DFT results

With PET-OMAD-S (machine-learned potential), we obtain for chalcopyrite AgAlS₂ (uniaxial strain ∥ [001]: +1%) a total energy per atom referenced to zero strain of 0.243 meV atom⁻¹ and a uniaxial stress σ (positive in tension) of 0.371 GPa.
With GFN1-xTB (tight binding), we obtain for omega-Nb (space group P6/mmm) (uniaxial strain ∥ [1-100]: +1.5%) a total energy per atom referenced to zero strain of -0.282 meV atom⁻¹ and a uniaxial stress σ (positive in tension) of -0.148 GPa.
Calculations on epsilon-InSe (space group P-6m2) (+0.5% uniaxial strain along [11-20]) with MACE-MPA-0+D3(BJ) (machine-learned potential) yield a total energy per atom referenced to zero strain of 0.127 meV atom⁻¹ and a uniaxial stress σ (positive in tension) of 0.267 GPa.
Calculations on Be2 Cd2 Hg1 S6 Zn1 (space group Cm) (applied [100]–[010] shear of +0.75%) with MACE-MPA-0 (machine-learned potential) yield a total energy per atom referenced to zero strain of 0.052 meV atom⁻¹ and a shearing stress of 0.104 GPa.
Calculations on K1 La1 S2 (space group R-3m) (ε = +3% along [1-100], all other strain components zero) with revTPSS yield a total energy per atom referenced to zero strain of 6.218 meV atom⁻¹ and a uniaxial stress σ (positive in tension) of 2.289 GPa.
Calculations on Mg2Cd2Hg2TeS5 (space group C2) (-1.5% uniaxial strain along [010]) with DFT (PBEsol) yield a total energy per atom referenced to zero strain of 0.397 meV atom⁻¹ and a uniaxial stress σ (positive in tension) of -0.323 GPa.
With r2SCAN meta-GGA, we obtain for As1 Ga3 In1 P3 (space group R3m) (-1% equibiaxial strain in (0001)) a total energy per atom referenced to zero strain of 2.424 meV atom⁻¹ and a half-trace of the in-plane stress tensor (compression negative) of -1.778 GPa.
With MACE-MPA-0 (machine-learned potential), we obtain for Co1 Zn1 Zr1 (space group Cmcm) (uniaxial strain ∥ [001]: +0.8%) a total energy per atom referenced to zero strain of 0.457 meV atom⁻¹ and a uniaxial stress σ (positive in tension) of 1.167 GPa.
Calculations on half-Heusler ZrCoBi (uniaxial strain ∥ [110]: +2%) with PET-MAD-S 1.6 (machine-learned potential) yield a total energy per atom referenced to zero strain of 3.543 meV atom⁻¹ and a uniaxial stress σ (positive in tension) of 2.849 GPa.
With MACE-MPA-0 (machine-learned potential), we obtain for Ga1 In1 Te2 (space group I4/mcm) (ε = -1.5% along [100], all other strain components zero) a total energy per atom referenced to zero strain of 0.760 meV atom⁻¹ and a uniaxial stress σ (positive in tension) of -0.528 GPa.
Calculations on Ge2 S1 Te3 (space group Cm) (+1.6% equibiaxial strain in (001)) with r2SCAN+D3(BJ) (remark: doubtful: a label or description may not fit the structure that was computed) yield a total energy per atom referenced to zero strain of 2.441 meV atom⁻¹ and a half-trace of the in-plane stress tensor (compression negative) of 0.750 GPa.
Calculations on Br1 Lu1 Mo1 O4 (space group P-1) (uniaxial strain ∥ [001]: -0.8%) with r2SCAN meta-GGA yield a total energy per atom referenced to zero strain of 0.365 meV atom⁻¹ and a uniaxial stress σ (positive in tension) of -0.839 GPa.
Calculations on MgB2GeN4 (space group I-42m) (+2.4% uniaxial strain along [100]) with r2SCAN meta-GGA yield a total energy per atom referenced to zero strain of 4.037 meV atom⁻¹ and a uniaxial stress σ (positive in tension) of 6.500 GPa.
Calculations on Hf1 Mg1 Pd2 (space group Fm-3m) (+3% equibiaxial strain in (111)) with PET-OMat-S (machine-learned potential) yield a total energy per atom referenced to zero strain of 18.25 meV atom⁻¹ and a half-trace of the in-plane stress tensor (compression negative) of 5.508 GPa.
With rigid-ion Morse (force field), we obtain for Mg2SiO4 (space group Fd-3m) (+3% biaxial strain in the (110) plane, other dimensions held) a total energy per atom referenced to zero strain of 21.39 meV atom⁻¹ and a half-trace of the in-plane stress tensor (compression negative) of 10.92 GPa.
With SevenNet-l3i5 (machine-learned potential), we obtain for alpha-TeO2 (space group P41212) (-3% biaxial strain in the (110) plane, other dimensions held) a total energy per atom referenced to zero strain of 10.32 meV atom⁻¹ and a half-trace of the in-plane stress tensor (compression negative) of -3.911 GPa.
Calculations on Cd3ZnSe3Te (space group Pm) (-2.4% biaxial strain in the (010) plane) with DFT (PBEsol) yield a total energy per atom referenced to zero strain of 7.304 meV atom⁻¹ and a half-trace of the in-plane stress tensor (compression negative) of -1.673 GPa.
Calculations on cassiterite (SnO₂) (ε = -4.5% along [110], all other strain components zero) with rigid-ion Morse (force field) yield a total energy per atom referenced to zero strain of 36.93 meV atom⁻¹ and a uniaxial stress σ (positive in tension) of -23.44 GPa.
Calculations on normal spinel MgAl₂O₄ (uniaxial strain ∥ [110]: +1%) with MACE-MPA-0 (machine-learned potential) yield a total energy per atom referenced to zero strain of 0.776 meV atom⁻¹ and a uniaxial stress σ (positive in tension) of 2.546 GPa.
With HSE06 hybrid DFT, we obtain for MoW3O12 (space group Pm) (-0.8% biaxial strain in the (001) plane) a total energy per atom referenced to zero strain of 1.661 meV atom⁻¹ and a half-trace of the in-plane stress tensor (compression negative) of -2.378 GPa.
With PET-OMat-S (machine-learned potential), we obtain for Pb2 S1 Sn1 Te2 (space group P3m1) (under biaxial strain of +1.6% in the (0001) plane, other dimensions fixed) a total energy per atom referenced to zero strain of 3.997 meV atom⁻¹ and a half-trace of the in-plane stress tensor (compression negative) of 1.218 GPa.
With r2SCAN meta-GGA, we obtain for ZnIn2SnO6 (space group R3) (+1.2% uniaxial strain along [0001]) a total energy per atom referenced to zero strain of 0.935 meV atom⁻¹ and a uniaxial stress σ (positive in tension) of 2.073 GPa.
With DFT-LDA, we obtain for Cl4 Cs2 F2 Se1 (space group I4/mmm) (uniaxial strain ∥ [110]: +2.25%) a total energy per atom referenced to zero strain of 0.820 meV atom⁻¹ and a uniaxial stress σ (positive in tension) of 0.501 GPa.
With PET-MAD-S 1.6 (machine-learned potential), we obtain for As2 Ga1 In3 P2 (space group Amm2) (applied [100]–[010] shear of +1.12%) a total energy per atom referenced to zero strain of 0.223 meV atom⁻¹ and a shearing stress of 0.236 GPa.
Calculations on Br1 F2 Rb1 (space group P6₃/mmc) (+1% equibiaxial strain in (0001)) with DFT (PBEsol) yield a total energy per atom referenced to zero strain of 0.222 meV atom⁻¹ and a half-trace of the in-plane stress tensor (compression negative) of 0.179 GPa.
With MACE-MPA-0 (machine-learned potential), we obtain for SiGe3O8 (space group P-4) (+1.2% biaxial strain in the (001) plane) a total energy per atom referenced to zero strain of 0.590 meV atom⁻¹ and a half-trace of the in-plane stress tensor (compression negative) of 0.476 GPa.
Calculations on As1 Fr1 Na2 S4 (space group I-42m) (under biaxial strain of +2.25% in the (100) plane, other dimensions fixed) with DFT (PBEsol) yield a total energy per atom referenced to zero strain of 4.201 meV atom⁻¹ and a half-trace of the in-plane stress tensor (compression negative) of 1.006 GPa.
With rigid-ion Morse (force field), we obtain for alpha-PbO2-type GeO₂ (applied [001]–[010] shear of +5.4%) a total energy per atom referenced to zero strain of 10.37 meV atom⁻¹ and a shearing stress of 6.442 GPa.
Calculations on N3 P1 Zn2 (space group Cmc2₁) (ε = +2% along [100], all other strain components zero) with DFT-LDA yield a total energy per atom referenced to zero strain of 4.440 meV atom⁻¹ and a uniaxial stress σ (positive in tension) of 6.827 GPa.
Calculations on chalcopyrite CdSnAs₂ (space group I-42d) (uniaxial strain ∥ [110]: +3%) with r2SCAN meta-GGA yield a total energy per atom referenced to zero strain of 5.175 meV atom⁻¹ and a uniaxial stress σ (positive in tension) of 1.927 GPa.
Calculations on Ag2CdSiSe3Te (space group Cm) (+3% biaxial strain in the (100) plane, other dimensions held) with DFT (PBEsol) yield a total energy per atom referenced to zero strain of 15.95 meV atom⁻¹ and a half-trace of the in-plane stress tensor (compression negative) of 3.072 GPa.
With r2SCAN meta-GGA, we obtain for Cs₂AgBiCl₆ double perovskite (space group Fm-3m) (-1.6% equibiaxial strain in (001)) a total energy per atom referenced to zero strain of 2.745 meV atom⁻¹ and a half-trace of the in-plane stress tensor (compression negative) of -0.921 GPa.